Calculated properties

At the LAK on r²SCAN geometries level, InAs (F-43m) with S on 6.25% of the As sites (1.1×10²¹ cm⁻³) (periodic array of neutral dopants, at the undoped r2SCAN+rVV10 lattice, no spin-orbit coupling) (remark: not checked against measurements) shows a free-electron-to-donor ratio n/ND of 1.
According to DFT-r2SCAN, ZnO (P63mc) with Zr on 2.08% of the Zn sites (8.8×10²⁰ cm⁻³) (periodic array of neutral dopants, at the undoped r2SCAN lattice, no spin-orbit coupling) (remark: not checked against measurements) has a free-electron-to-donor ratio n/ND of 2.
At the LAK on r²SCAN geometries level, diamond-structure Si (Fd-3m) in which Te replaces 1.56% of the atoms (N_Te = 7.7×10²⁰ cm⁻³) (neutral dopants in a periodic supercell, undoped r2SCAN lattice parameters, without SOC) (remark: not checked against measurements) shows a free-electron-to-donor ratio n/ND of 2.
At the TASK on r²SCAN geometries level, 4H-SiC (P63mc) with P on 0.781% of the Si sites (3.8×10²⁰ cm⁻³) (periodic array of neutral dopants, site beside 4 C (quasi-cubic), at the undoped r2SCAN lattice, site symmetry 3m, no spin-orbit coupling) (remark: not checked against measurements; another form is close in energy, and other methods may prefer it) shows a free-electron-to-donor ratio n/ND of 1.
At the DFT-r2SCAN level, SnO₂ (P42/mnm) heavily doped with Br to 1.1×10²¹ cm⁻³ (2.08% substitution of O) (periodic array of neutral dopants, at the undoped r2SCAN lattice, site symmetry m, no spin-orbit coupling) (remark: not checked against measurements; another form is close in energy, and other methods may prefer it) shows a free-electron-to-donor ratio n/ND of 1.
At the TASK on r²SCAN geometries level, heavily bromine-doped ZnO (P63mc, 2.78% of the oxygen replaced, 1.2×10²¹ dopant atoms/cm³) (neutral dopants in a periodic supercell, undoped r2SCAN lattice parameters, without SOC) (remark: not checked against measurements) shows a free-electron-to-donor ratio n/ND of 1.
According to TASK on r²SCAN geometries, heavily tin-doped GaN (P63mc, 6.25% of the gallium replaced, 2.7×10²¹ dopant atoms/cm³) (neutral dopants in a periodic supercell, undoped r2SCAN lattice parameters, without SOC) (remark: not checked against measurements) has a free-electron-to-donor ratio n/ND of 1.
At the HSE06 on r²SCAN geometries level, diamond-structure Ge (Fd-3m) in which As replaces 1.85% of the atoms (N_As = 8.1×10²⁰ cm⁻³) (non-SOC calculation, ordered array of neutral impurities, host at its undoped r2SCAN lattice constants, conduction band edge defined at L) (remark: not checked against measurements) shows a free-electron-to-donor ratio n/ND of 1.
At the TASK on r²SCAN geometries level, heavily doped SiGe (F-43m) with 0.926% substitution of Si by Bi ([Bi] = 2.2×10²⁰ cm⁻³) (chemically ordered alloy, periodic neutral impurities, r2SCAN lattice of the undoped host, spin-orbit coupling neglected) (remark: not checked against measurements) shows a free-electron-to-donor ratio n/ND of 1.
According to TASK on r²SCAN geometries, InGaZnO₄ in the R3m structure with 6.25% H occupancy of the O positions (dopant density 3.1×10²¹ cm⁻³) (crystal with Ga and Zn in separate layers, periodic array of neutral dopants, site beside 1 Ga and 3 Zn, at the undoped r2SCAN lattice, no spin-orbit coupling) (remark: not checked against measurements) has a free-electron-to-donor ratio n/ND of 1.